First-principles data

monoclinic Al<sub>2</sub>Sr<sub>3</sub>P<sub>4</sub> (#15), La incorporated on the Sr sublattice (LaSr), Wyckoff position 4e (0, 0.1, 0.25), at the chemical potential limit most favorable to the defect by r2SCAN with HSE06 band edges → defect formation enthalpy with the Fermi energy at midgap 0.15 eV
cubic double perovskite TaScBa<sub>2</sub>O<sub>6</sub>, N incorporated on the O sublattice (NO), Δμ at the growth limit of lowest defect ΔH<sub>f</sub> by r2SCAN with HSE06 band edges → defect formation enthalpy with the Fermi energy at midgap 1.47 eV
theta-Al2O3 (C2/m), Ga on Al's site, site 4i at 0.09 0 0.3, in the growth that favours it most by r2SCAN with HSE06 band edges → defect formation enthalpy with the Fermi energy at midgap 0.11 eV
orthorhombic Cu<sub>6</sub>BaGe<sub>2</sub>S<sub>8</sub> (#57), Al incorporated on the Ge sublattice (AlGe), 4d position, fractional coordinates 0.46, 0.96, 0.25, optimal growth conditions for forming this defect by r2SCAN with HSE06 band edges → defect formation enthalpy with the Fermi energy at midgap -0.18 eV